First-principles data

| compound | system | method | remark | core-level W 4f7/2 binding energy (from the Fermi level, calibrated to one measured line) [eV] | core-level W 4f7/2 binding-energy shift (relative to the substrate's own line) [eV] |
|---|---|---|---|---|---|
| bare W(110) slab | surface W atom (bonded to 2 H and 10 W, and to 2 B of the adsorbate; 0.1 Å above the adsorbate-free surface's top heavy atom) beside reacted B2H6 (split into BH3 (on W), BH2 (on W) and H (on W)), coverage = 0.88/nm2 | PBEsol ΔSCF on r2SCAN+rVV10 geometries | its lab check passed, but had no case like this; other products may be lower | 31.41 | 0.02 |